rhombohedral ordered Ba0.5Ca0.5O [R-3m] / r2SCAN+rVV10 / heat of formation: -2.96 eV/atom